DFT results

The band of the bend of OH bonded to Si (the 2nd highest in wavenumber of 3 such; one mode per cell) at the reacting site after the step Mo(CO)6 → Mo(CO)5* + CO on α-cristobalite SiO2(101) surface with 4.9 single silanol groups per nm² (computational cell 1.6 nm² in area) was studied in PBEsol (remark: not checked against measurements; the product may have lower forms; rough, from few k-points), where its infrared intensity (per cell, summed over both in-plane directions) equals 120 km/mol.
Within HSE06-D3(BJ)//r²SCAN+rVV10, the etch step *Zr + *OH + HF(g) → *Zr-F + H2O(g) (HF turning OH into H2O; once the site has reacted with 1 HF) on clean monoclinic ZrO2(001) surface (periodic surface cell, 1.07 nm² in area) (remark: not checked against measurements; the surface is metastable, as it has a lower form) is found to have an adsorption energy before reaction (negative if bound) of -0.75 eV, a reaction energy (from the separated reactants to the separated products) of 0.89 eV, a reaction energy (from the separated reactants to the separated products, at the best site found) of -0.09 eV and a reaction energy (from the separated reactants to the adsorbed products, before desorption) of -0.83 eV.
an O vacancy with added H and F near the interface of amorphous Al2O3 on amorphous InGaZnO4 (6.4 Å into the amorphous InGaZnO4 from interface 1) was studied in r²SCAN (remark: one site in one model; shallow levels aren't counted), where its stable charge across the gap of amorphous InGaZnO4 equals 2 e.
wurtzite Al0.67Sc0.33N with Si on 18.8% of the cation sites and compensating vacancies on 6.25% of the cation sites (stress-free, one quasi-random Al20Sc16Si9N48 cell) was studied in HSE06, where its longitudinal sound speed along c at open circuit equals 8.49 km/s.
Within r²SCAN, the V_O+H complex in a-InGaO with In:Ga = 1:2 (charge +1, H coordinated to Ga at 1.55 Å, nearest-neighbour O of H at 2.74 Å) (remark: a learned potential made the glass; this method's wavenumbers just missed their lab check) is found to have a highest harmonic wavenumber of H of 1933 cm-1 and a Bader charge of H of -0.38 e.
Within r²SCAN, Al0.75Sc0.25N, layered hexagonal, buckling suppressed by constraint, Ga dopant on 16.7% of cation sites (pinned to the wurtzite polymorph's (0001) surface mesh, biaxial in-plane strain of 0%, cation disorder from a single Al28Sc12Ga8N48 SQS) (remark: not checked against measurements) is found to have a lattice constant a of 3.231 Å and a lattice constant c of 4.583 Å.
the gas-phase reaction SiMe3(nBu) → SiHMe3 + C4H8 (C4H8: 1-butene) was studied in r²SCAN-D4//PBE0-D3(BJ) (remark: not checked against measurements), where its activation enthalpy at 298 K (one step) equals 341.1 kJ/mol.
Brittle cleavage parallel to the (211) crystallographic plane of Si (space group Fd-3m) (cut within an atomic layer, leaving some of its atoms on each side) was studied in r²SCAN (remark: this cut was chosen for its relaxed work, and a flat one may break fewer bonds), where its rigid separation energy (at a rigid opening of 1.05 Å) equals 2.189 J/m², its rigid separation energy (at a rigid opening of 1.4 Å) equals 2.924 J/m², its rigid separation energy (at a rigid opening of 1.9 Å) equals 3.507 J/m², its rigid separation energy (at a rigid opening of 2.6 Å) equals 3.914 J/m², its rigid separation energy (at a rigid opening of 3.6 Å) equals 4.175 J/m² and its rigid separation energy (rigidly separated, far apart) equals 4.211 J/m².
Within harmonic transition-state theory on r²SCAN+rVV10//rev-vdW-DF2, the elementary step AlCl3* → AlCl2* + Cl* over Al/Ni-terminated NiAl(110) with 12.8 Al adatoms per nm² (slab area 0.94 × 10⁻¹⁴ cm² per cell) (remark: the same calculation in rev-vdW-DF2 missed its lab check on clean surfaces' barriers; the barrier may be too high, as the path starts above the reactants' lowest state; the surface itself rearranges; may be too fast, as any rise to the separated fragments isn't counted) is found to have a log10 of the forward rate constant in s⁻¹ (200 °C) of 7.7, a log10 of the forward rate constant in s⁻¹ (300 °C) of 8.6, a log10 of the forward rate constant in s⁻¹ (400 °C) of 9.3 and a log10 of the reaction probability per collision from the gas (300 °C) of 0.0.
an adlayer of atomic I on Ni/Si-terminated NiSi(010) (axes b < a < c) (1.16 nm² cell) was studied in rev-vdW-DF2, where its work function (3.5 per nm²) equals 4.74 eV, its mean Bader charge per adsorbate (3.5 per nm²) equals -0.31 e, its work function (4.3 per nm²) equals 4.70 eV, its mean Bader charge per adsorbate (4.3 per nm²) equals -0.31 e, its work function (5.2 per nm²) equals 4.71 eV and its mean Bader charge per adsorbate (5.2 per nm²) equals -0.29 e.
Within PBE0-D3(BJ)//ωB97X-D3(BJ), the dipolar dissociation (DD) channel e⁻ + W(CO)2(NO) → [NO]⁻ + [W(CO)2]⁺ + e⁻ (gas phase) (remark: not checked against measurements; a ground state's spin is unsure) is found to have a thermochemical threshold energy at 0 K of 10.52 eV.
Within rev-vdW-DF2, BHF(ads) → BH(ads) + F(ads) on the Mo(321) surface is found to have a B-F distance in the transition state (breaking bond) of 1.90 Å, a magnitude of the transition state's imaginary frequency (rigid slab) of 281 cm-1, a net Bader charge on the adsorbate in the transition state of -1.11 e and a zero-point correction to the forward barrier of -0.03 eV.